Compound, Symmetry, System, Functional, Remark, Result, experiment
MnFeCo20Ni2, Amm2, -, MEAM (force field), -, transverse speed of sound in a polycrystal 3.102 km/s; elastic Debye temperature 463.4 K, -
MgCuSb, Pnma, "Bi substituting for Sb, 1 in 16", r2SCAN+D3(BJ)-ATM+SOC, -, density of states within about 0.4 eV of the Fermi level 0.115 states/eV per atom, -
trigonal Ni2SeS3, "P-3m1, #164", "two-dimensional (2D) nanosheet, number of layers: 1", HISS, -, calculated smallest direct gap 1.684 eV, -
monoclinic Rb2Ag4S3, "C2/m, #12", -, HSE12, -, calculated widest gap near the Fermi level 1.276 eV; calculated gap between filled and empty levels 1.276 eV, -
trigonal Sc3Ir2NiSn3, "P31m, #157", "point defect Sn_{Ir}^0, pure-element reservoirs, 27-atom supercell", r2SCAN, doubtful, formation energy 2.12 eV, -
cubic potassium cesium antimonide, -, -, r2SCAN, -, lattice constant a 8.646 Å, "a = 8.61 Å (DO3 type, cubic)"
orthorhombic WHg2TlF6, "Immm, #71", -, HISS, -, calculated band gap 0.00 eV, -
Cd2HgSeTe2, Cmc21, "(010) surface, 3.9 Å film", PBEsol, -, electron affinity 3.86 eV, -
tetragonal Ir4Al (001) surface, "I4/m, #87", 9.6 Å thick film, HSE06, doubtful: it includes the strain energy of another functional's geometry, surface energy 3.14 J/m2, -
orthorhombic K2CuSb, "Cmcm, #63", -, SevenNet-l3i5 (machine-learned potential), -, shear modulus (Hill average) 6.95 GPa; Young's modulus (Hill average) 18.21 GPa; Poisson's ratio (Hill average) 0.309; longitudinal speed of sound in a polycrystal 2.766 km/s; transverse speed of sound in a polycrystal 1.453 km/s; elastic Debye temperature 150.5 K, -
hexagonal MgAu2Ga (10-10) surface, "P6_3/mmc, #194", 7.6 Å thick film, r2SCAN, doubtful, density of states within about 0.2 eV of the Fermi level 0.331 states/eV per atom, -
alpha-cristobalite silicon dioxide (101) surface, "P4_12_12, #92", 8.2 Å thick film, r2SCAN, -, mean distance to the nearest neighbour 1.623 Å; distance between the film's outermost nuclei 5.295 Å; shortest distance between two atoms 1.596 Å, -
monoclinic Y2GaSnGe, "P2_1/m, #11", "point defect V_{Ga}^0, pure-element reservoirs, 30-atom supercell", rev-vdW-DF2, doubtful: it includes the strain energy of another functional's geometry, formation energy 1.03 eV, -
cubic La4Si3, "I-43d, #220", "point defect V_{La}^0, in the lanthanum-rich limit, using a cell of 28 atoms", HSE06, doubtful: it includes the strain energy of another functional's geometry, formation energy 4.23 eV, -
monoclinic tungsten diphosphide, "C2/m, #12", "point defect Br_{P} (6-fold site), site fraction 1/24", HLE17, -, density of states within about 0.4 eV of the Fermi level 0.393 states/eV per atom, -
tetragonal Ba2SrZn (110) surface, "P4mm, #99", 11.4 Å thick film, vdW-DF2, -, density of states within about 0.2 eV of the Fermi level 1.339 states/eV per atom, -
chalcopyrite copper indium sulfide, "I-42d, #122", "point defect Ir_{Cu}, site fraction 1/8", OFR2, "doubtful: the moment doesn't fit the electron count, so bands are partly filled on this k-mesh", net spin moment of the cell 1.083 μB; largest spin moment on one atom 0.539 μB, -
tetragonal In2BP3, "I-4m2, #119", -, sX-LDA, -, calculated smallest direct gap 0.602 eV, -
orthorhombic NiPt7Cu, "Imm2, #44", -, SevenNet-l3i5 (machine-learned potential), -, transverse speed of sound in a polycrystal 1.806 km/s; elastic Debye temperature 246.8 K, -
tetragonal HfCo4As2 (100) surface, "P4_2/mnm, #136", 3.5 Å thick film, HSE06, doubtful, work function 4.68 eV, -
Ni4Au2Si7, -, "(001) surface slab, t ≈ 8 Å, outermost Ni atoms replaced with Co", PBEsol, -, density of states within about 0.2 eV of the Fermi level 0.599 states/eV per atom, -
Sc3Ni8In, R3m, "neutral Ni vacancy (site 1 of 4), 36-atom cell, from the pure elements", PET-OMat-S (machine-learned potential), -, formation energy 1.50 eV, -
AlB2-type scandium diboride, "P6/mmm, #191", "point defect Zn_{Sc}, site fraction 1/8", r2SCAN, -, lattice constant a 3.122 Å; lattice constant c 3.526 Å; mean distance from the doped site to its 12 nearest neighbours 2.541 Å; change in volume per atom -1.313 %, -
Pt2In3, P-3m1, "Mo substituting for In (6-fold site), 1 in 18", r2SCAN+D3(BJ), -, density of states within about 0.4 eV of the Fermi level 0.292 states/eV per atom; spin polarisation near the Fermi level 11.44 %; net spin moment of the cell 3.111 μB; largest spin moment on one atom 2.481 μB, -